Within WC, a 2D sheet of ordered In0.5Ga0.5S (remark: doubtful) is found to have a mh* (harmonic average over directions) of 3.084 m_0.

Within AM05, Ba2ZrSnO6 (P4/mmm) (remark: doubtful) is found to have a mh* (harmonic average over directions) of 1.366 m_0.

Hf2YKO6 (Fm-3m) (on the lattice of KLaHf2O6) was studied in DFT (PBE) (remark: doubtful), where its mh* (harmonic average over directions) equals 1.342 m_0.

HfZr3O8 (P-4m2) (+2.4% uniaxial strain along [110], other dimensions held) was studied in GLLB-SC (remark: doubtful), where its mh* (harmonic average over directions) equals 1.636 m_0.

Ba2TiPbO6 (Amm2) was studied in DFT (PBEsol) (remark: doubtful), where its mh* (harmonic average over directions) equals 0.899 m_0.

MnCl2 (C2/m) was studied in r2SCAN meta-GGA (remark: doubtful), where its mh* (harmonic average over directions) equals 1.827 m_0.

Within mBJ, InScSe3 (P63/mmc) is found to have a mh* (harmonic average over directions) of 0.224 m_0.

Within DFT (PBEsol), cubic ZrO2 (Fm-3m) is found to have a mh* (harmonic average over directions) of 0.702 m_0.

Within DFT-LDA, demicheleite-(Br) (BiSBr) is found to have a mh* (harmonic average over directions) of 0.603 m_0.

GaScSi2O7 (C2) (on the lattice of ScInSi2O7) was studied in mBJ (remark: doubtful), where its mh* (harmonic average over directions) equals 2.857 m_0.

ordered Sn0.5Si0.5O2 (Pmn21) (+0.5% biaxial strain in the (001) plane) was studied in DFT (PBE), where its mh* (harmonic average over directions) equals 1.696 m_0, its strain energy Es equals 0.524 meV atom⁻¹ and its ⟨σ∥⟩ (tension positive) equals 1.828 GPa.

3C-SiC (F-43m) (+3% uniaxial strain along [110]) was studied in PW91, where its mh* (harmonic average over directions) equals 0.489 m_0, its strain energy Es equals 12.46 meV atom⁻¹ and its uniaxial stress (tension positive) equals 12.48 GPa. In the lab, unstrained SiC (3C, F-43m) shows a hole mass of 0.45 m_e.